DFT results

Compound; Case; Functional; Remark; Energy of the final state relative to the neutral passivated site alone and a hole at the valence edge of amorphous Si3N4 [eV]
dangling-bond center on nitrogen bonded to two silicon atoms in the interfacial region of SiO2 on Si3N4; 4.9 Å into the amorphous Si3N4 from interface 1, total charge +1, reaction: N-H → bare N + H on a nearby anion; HSE06 hybrid DFT; "one path at one site in one model; may include a change elsewhere in the stack; the products have a lower arrangement; not checked against measurements"; 1.36